Simulation summary

amorphous-phase InGaZnO4, O atom (neighbours Zn at 2.02 Å (which has 4 O), In at 2.13 Å (5 O), In at 2.14 Å (6 O), In at 2.27 Å (6 O)), quenched sample no. 2, free of defects, convolved with a 1 eV broadening function, energies calibrated on the observed peak of ZnO | LAK with a full core hole on r2SCAN geometries (remark: such values missed their lab check; a learned potential made the glass) | onset energy of the oxygen K-edge NEXAFS spectrum at the 0.25 Mb level 531.80 eV | O K-edge absorption centroid position in the 528–548 eV window 538.26 eV | O K-edge XANES peak energy (peak 1 of 5) 533.2 eV | O K-edge absorption peak energy (2nd of 5 peaks) 535.3 eV | oxygen K-edge NEXAFS peak position (3rd peak out of 5) 537.1 eV | energy of the 4th of 5 peaks in the oxygen K-edge X-ray absorption spectrum 542.5 eV